DFT results

- NbVO4 in I4_1md, (110) surface plane, 7.0 Å thin film: GGA-PBEsol net moment 0.22 μB per atom